Computed values

With r2SCAN, we obtain for LiRaRhF6 (P312, #149) a m_e* (∥ ab) of 11 m0 and an effective electron mass in the c direction of 12 m0.

With r2SCAN+U, we obtain for Co3OF5 (P-1, #2) a m_e* at 17° from [1−10] of 4.0 m0, a m_e* at 10° from c of 11 m0 and a m_e* at 20° from [110] of 26 m0.

Calculations on KLiInCl3 (P2_1/m, #11) with r2SCAN+rVV10 yield an electron effective mass along b of 0.52 m0, a m_e* along a of 4.8 m0 and an effective electron mass in the c direction of 18 m0.

With r2SCAN+rVV10, we obtain for α-manganese telluride a m_e* (∥ ab) of 0.59 m0 and an effective electron mass in the c direction of 2.6 m0.

Calculations on CsRbMoSeS2 (C2/m, #12) with r2SCAN+rVV10 yield an electron mass 12° off the a-axis of 1.9 m0, an electron effective mass along a direction 12° from the reciprocal axis c* of 6.0 m0 and an electron effective mass along b of 6.5 m0.

With r2SCAN, we obtain for NaLiZn2F8 (C2/m, #12) a m_e* at 8° from [101] of 5.7 m0, an electron effective mass along b of 6.7 m0 and a m_e* at 3° from [10−1] of 46 m0.

With r2SCAN+rVV10, we obtain for GaSe2 (P-1, #2) an effective electron mass at 4° to the a* axis of 0.26 m0, a m_e* at 15° from [01−1] of 0.78 m0 and a m_e* at 8° from [011] of 1.1 m0.

With r2SCAN+U, we obtain for Li2CoSi2O6 (Fdd2, #43) a m_e* along a of 10 m0 and an effective electron mass in the c direction of 46 m0.

Calculations on RaZnPH (P3m1) with r2SCAN yield a m_e* (∥ ab) of 0.15 m0 and an effective electron mass in the c direction of 2.2 m0.

Calculations on C3S8 (P-1, #2) with r2SCAN+rVV10 yield an electron mass 5° off the a-axis of 1.1 m0, a m_e* at 14° from [01−1] of 2.3 m0 and a m_e* at 7° from [111] of 8.6 m0.

With r2SCAN+U, we obtain for Y2AlVO6 (P2_1/c, #14) a m_e* at 11° from [10−1] of 28 m0.

With r2SCAN, we obtain for Rb4YPu3O12 (I4/mmm, #139) a m_e* (∥ ab) of 13 m0 and an effective electron mass in the c direction of 15 m0.

Calculations on C10H10Cl2N2O2 (P2_1, #4) with r2SCAN+rVV10 yield a m_e* along a of 4.2 m0 and an electron effective mass along b of 15 m0.

With r2SCAN+U+rVV10, we obtain for Na3Tl3VBr8 (R-3m, #166) a m_e* (∥ ab) of 0.65 m0 and an effective electron mass in the c direction of 0.53 m0.

With r2SCAN, we obtain for MgZr(BO3)2 (R-3, #148) a m_e* (∥ ab) of 2.2 m0 and an effective electron mass in the c direction of 12 m0.

With r2SCAN, we obtain for Fr3Am(PO4)2 (P-3m1, #164) a m_e* (∥ ab) of 34 m0.

With r2SCAN+U, we obtain for CaNiO3 (P6_3/mmc, #194) a m_e* (∥ ab) of 1.5 m0 and an effective electron mass in the c direction of 1.4 m0.

With r2SCAN+rVV10, we obtain for Cs3Au3Bi2 (R-3m, #166) a m_e* (∥ ab) of 0.31 m0 and an effective electron mass in the c direction of 0.70 m0.

With r2SCAN+U, we obtain for Rb2NiOsO6 (P-3m1, #164) a m_e* (∥ ab) of 48 m0 and an effective electron mass in the c direction of 1.1 m0.

Calculations on Ca3Hf3WN8 (R-3m, #166) with r2SCAN yield a m_e* (∥ ab) of 0.36 m0 and an effective electron mass in the c direction of 0.46 m0.

With r2SCAN, we obtain for SrScBS4 (P2_1/m, #11) an electron effective mass along b of 0.80 m0, a m_e* at 17° from c of 0.90 m0 and an effective electron mass at 17° to the a* axis of 2.7 m0.

With r2SCAN, we obtain for Fr2NbOF5 (I4mm, #107) a m_e* (∥ ab) of 24 m0.

Calculations on CsRbCdGe (Amm2, #38) with r2SCAN yield a m_e* along a of 0.33 m0, an electron effective mass along b of 0.35 m0 and an effective electron mass in the c direction of 0.51 m0.

With r2SCAN, we obtain for magnesium aluminate (Pnma, #62) an electron effective mass along b of 0.37 m0, a m_e* along a of 0.40 m0 and an effective electron mass in the c direction of 0.43 m0.